Computed values

## rutile TiO2, Os-on-Ti substitution, charge +2, spin 1, about C2h symmetry, nucleus: Ti with 6 O at 1.84 to 2.09 Å, 3.05 Å from the atom with the most spin, mean of 2 alike
DD-PBE0 on HSE06 geometries results
remark: not checked against measurements
quadrupole coupling eQVzz/h of ⁴⁷Ti: -14.4 MHz